First-principles data

RPBE predicts that a single Rh atom adsorbed on Ni(111) has a nearest Ni neighbor distance at the minimum-energy binding site of 2.38 angstrom, an adatom height at the lowest-energy site, relative to the outermost atom of the clean surface of 1.85 angstrom, a QTAIM (Bader) charge at the minimum-energy site of -0.12 e, a magnitude of the Hirshfeld atomic spin population N↑ − N↓ of the adatom at the minimum-energy site of 1.27 μ_B and an E_hcp − E_fcc of 0.000 eV.